DFT results

With r2SCAN+rVV10, we obtain for layered hexagonal (held flat) AlN with Sr on 25% of the cation sites and Ti on 25% of the cation sites (stress-free, one quasi-random Al24Sr12Ti12N48 cell) a crystal volume per cation-sublattice site of 25.14 Å^3 and a c-to-a ratio of 1.278.
With r2SCAN+rVV10, we obtain for rock salt Al0.75Sc0.25N with Zn on 2.08% of the cation sites and Zr on 2.08% of the cation sites (stress-free, one quasi-random Al34Sc12ZrZnN48 cell) a crystal volume per cation-sublattice site of 18.41 Å^3.
Calculations on (Ga, Gd)-codoped w-AlN with Ga on 16.7% and Gd on 16.7% of cation sites (fully relaxed, one Al₃₂Ga₈Gd₈N₄₈ SQS, uniform switching through the layered hexagonal (P6_3/mmc) structure) with r2SCAN+rVV10 (remark: 4f levels left out) yield a transition-state cell volume normalized per cation site of 22.55 Å^3, a c/a ratio at the transition state of 1.296 and a calculated energy gap (at the transition state) of 2.24 eV.
With r2SCAN+rVV10, we obtain for lanthanum-doped HfO₂ in the polar Pca2_1 phase, La on 6.25% of cation sites with compensating V_O on 1.56% of O sites (+3% biaxially strained (111) film, disorder represented by a single Hf₃₀La₂O₆₃ SQS, concerted polarization flip along the tetragonal pathway) (remark: the tetragonal structure is no minimum here, so the path may pass by others) a transition-state cell volume normalized per cation site of 34.71 Å^3 and a calculated energy gap (at the transition state) of 3.81 eV.
With r2SCAN+rVV10, we obtain for polar orthorhombic (Pca21) Hf₀.₅Zr₀.₅O₂ with La on 6.25% of the cation sites and Ta on 6.25% of the cation sites ((001) thin film, 0% epitaxial strain, one Hf₁₄Zr₁₄La₂Ta₂O₆₄ SQS supercell, lowest unconstrained path found for ferroelectric switching of 32 f.u.) a transition-state cell volume normalized per cation site of 34.13 Å^3 and a calculated energy gap (at the transition state) of 4.32 eV.
With r2SCAN+rVV10, we obtain for polar orthorhombic (Pca21) HfO₂ with La on 6.25% of the cation sites and Ta on 6.25% of the cation sites ((001) film, -2% biaxial strain, Hf₂₈La₂Ta₂O₆₄ SQS cell, homogeneous polarization switching with polar and spacer layers interchanged) a transition-state cell volume normalized per cation site of 32.82 Å^3 and a calculated energy gap (at the transition state) of 4.28 eV.
Calculations on (Li, Al)-codoped w-ZnO with Li on 25% and Al on 25% of cation sites (stress-free, one Zn₂₄Li₁₂Al₁₂O₄₈ SQS, most favourable unconstrained ferroelectric reversal path identified in a cell of 48 f.u.) with r2SCAN+rVV10 yield a transition-state cell volume normalized per cation site of 22.09 Å^3, a c/a ratio at the transition state of 1.599 and a calculated energy gap (at the transition state) of 1.55 eV.
Calculations on wz-GaN alloyed with P at an anion fraction of 2.08% (unstressed, Ga₄₈PN₄₇ simulation cell, polarization switching of 48 f.u. along the lowest unconstrained path identified) with r2SCAN+rVV10 yield a transition-state cell volume normalized per cation site of 23.53 Å^3, a c/a ratio at the transition state of 1.654 and a calculated energy gap (at the transition state) of 2.06 eV.
Calculations on polar orthorhombic (Pca21) Hf₀.₅Zr₀.₅O₂ with Mg on 6.25% of the cation sites and Ta on 12.5% of the cation sites (unstressed, one Hf₁₃Zr₁₃Ta₄Mg₂O₆₄ SQS, uniform polarization inversion, polar → tetragonal → reversed polar) with r2SCAN+rVV10 (remark: the tetragonal structure is distorted) yield a transition-state cell volume normalized per cation site of 33.36 Å^3 and a calculated energy gap (at the transition state) of 4.07 eV.
Calculations on scandium-doped HfO₂ in the polar Pca2_1 phase, Sc on 12.5% of cation sites with compensating V_O on 3.12% of O sites ((111) film, 0% biaxial strain, Hf₂₈Sc₄O₆₂ SQS cell, homogeneous polarization switching with polar and spacer layers interchanged) with r2SCAN+rVV10 (remark: the band's highest image may be no saddle) yield a transition-state cell volume normalized per cation site of 33.49 Å^3 and a calculated energy gap (at the transition state) of 4.34 eV.
Calculations on polar orthorhombic (Pca21) HfO2 with Al on 6.25% of the cation sites, Gd on 6.25% of the cation sites and compensating vacancies on 3.12% of the O sites (stress-free, one quasi-random Hf28Al2Gd2O62 cell, uniform polarization reversal with oxygen crossing the cation planes, through Pbcm) with r2SCAN+rVV10 (remark: the polar phase is strongly distorted; 4f levels left out) yield a transition-state cell volume normalized per cation site of 32.73 Å^3 and a calculated energy gap (at the transition state) of 3.94 eV.
With r2SCAN+rVV10, we obtain for (Be, Si)-codoped w-AlN with Be on 16.7% and Si on 16.7% of cation sites (stress-free, one Al₃₂Be₈Si₈N₄₈ SQS, most favourable unconstrained ferroelectric reversal path identified in a cell of 48 f.u.) a transition-state cell volume normalized per cation site of 19.87 Å^3, a c/a ratio at the transition state of 1.621 and a calculated energy gap (at the transition state) of 4.08 eV.
Calculations on tetragonal (P42/nmc) HfO2 with Se on 3.12% of the anion sites (stress-free, Hf32O62Se2 cell) with r2SCAN+rVV10 (remark: the tetragonal cell is distorted, and is tetragonal only on average) yield a crystal volume per cation-sublattice site of 34.40 Å^3.
With r2SCAN+rVV10, we obtain for planar-constrained hexagonal h-GaN with 2.08% of the cations replaced by Li and 4.17% by Ti (zero stress, one Ga₄₅Ti₂LiN₄₈ special quasirandom structure (SQS)) a crystal volume per cation-sublattice site of 22.18 Å^3 and a c-to-a ratio of 1.415.
Calculations on antipolar orthorhombic (Pbca) HfO2 with N on 1.56% of the anion sites and H on 1.56% of the anion sites (stress-free, Hf32O62NH cell) with r2SCAN+rVV10 yield a crystal volume per cation-sublattice site of 32.91 Å^3.
With r2SCAN+rVV10, we obtain for N-doped antipolar Pbca ZrO₂ (3.12% of anion sites) with charge-compensating vacancies on 1.56% of the O sites (Zr₃₂O₆₁N₂ cell, energetically most favorable orientation of this phase when held to the polar phase's (111) plane at +2% equibiaxial strain) a crystal volume per cation-sublattice site of 34.65 Å^3 and an in-plane film stress, averaged over the two in-plane directions (tensile > 0) of 7.5 GPa.
With r2SCAN+rVV10, we obtain for polar orthorhombic (Pca21) Hf0.5Zr0.5O2 with Ce on 12.5% of the cation sites ((001) film at -2% biaxial strain, one quasi-random Hf14Zr14Ce4O64 cell, uniform polarization reversal with oxygen crossing the cation planes, through Pbcm) a transition-state cell volume normalized per cation site of 33.29 Å^3 and a calculated energy gap (at the transition state) of 2.28 eV.
With r2SCAN+rVV10, we obtain for polar orthorhombic (Pca21) Hf0.5Zr0.5O2 with uncompensated vacancies on 3.12% of the O sites ((111) film at +2% biaxial strain, one quasi-random Hf16Zr16O62 cell, uniform polarization reversal with the polar and spacer layers swapping roles) (remark: another path to the same state is lower) a transition-state cell volume normalized per cation site of 35.50 Å^3 and a calculated energy gap (at the transition state) of 1.40 eV.
Calculations on Pca2₁ HfO₂:N (3.12% anion-site substitution, 1.56% of O sites vacant for charge compensation) (film normal (111), 0% biaxial strain, Hf₃₂O₆₁N₂ supercell, collective polarization reversal through Pbcm (No. 57), oxygen crossing the cation planes) with r2SCAN+rVV10 yield a transition-state cell volume normalized per cation site of 32.81 Å^3 and a calculated energy gap (at the transition state) of 3.15 eV.
Calculations on tetragonal ZrO₂ (P42/nmc) with cation sites 3.12% occupied by Sr and O sites 1.56% vacant for compensation and 1.56% vacant uncompensated (zero stress, one Zr₃₁SrO₆₂ special quasirandom structure (SQS)) with r2SCAN+rVV10 yield a crystal volume per cation-sublattice site of 33.75 Å^3.
With r2SCAN+rVV10, we obtain for europium-doped ZrO₂ in the polar Pca2_1 phase, Eu on 6.25% of cation sites with compensating V_O on 1.56% of O sites (unstressed, one Zr₃₀Eu₂O₆₃ SQS, uniform polarization inversion, SA-type oxygen displacement across the cation planes, Pbcm structure on the path) (remark: 4f levels left out) a transition-state cell volume normalized per cation site of 33.61 Å^3 and a calculated energy gap (at the transition state) of 3.54 eV.
Calculations on wurtzite AlN with Mg and Hf substituting for 25% and 25% of all cations, respectively, and occupying entire [0001] cation columns (σ = 0, Al₂₄Mg₁₂Hf₁₂N₄₈ supercell) with r2SCAN+rVV10 yield a crystal volume per cation-sublattice site of 23.68 Å^3, a c-to-a ratio of 1.491 and an average internal parameter u of 0.4067.
Calculations on wurtzite Al₀.₆₇Sc₀.₃₃N alloyed with Y at 16.7% of the cation sites ((0001) thin film, +1% epitaxial strain, one Al₂₄Sc₁₆Y₈N₄₈ SQS supercell, lowest unconstrained path found for ferroelectric switching of 48 f.u.) with r2SCAN+rVV10 yield a transition-state cell volume normalized per cation site of 25.07 Å^3, a c/a ratio at the transition state of 1.425 and a calculated energy gap (at the transition state) of 2.41 eV.
With r2SCAN+rVV10, we obtain for antipolar orthorhombic Pbca HfO₂ with a calcium cation fraction of 6.25% and a compensating oxygen-vacancy concentration of 3.12% of O sites (in-plane cell vectors of the polar phase's (111) plane scaled by 0% biaxial strain, own orientation of lowest energy, one special quasi-random Hf₃₀Ca₂O₆₂ cell) a crystal volume per cation-sublattice site of 33.34 Å^3 and an in-plane film stress, averaged over the two in-plane directions (tensile > 0) of 1.0 GPa.